Crystal; Symmetry; Case; Theory; Near-Fermi-level density of states (DOS, window half-width ≈ 0.4 eV) [states/eV per atom]
La2Cu2O5; Pbam; Pb_Cu defect, 1 in 8; PBEsol; 0.225
ZrRh3Ge2; P63/mmc; Ga_Ge defect, 1 in 12; r2SCAN; 0.322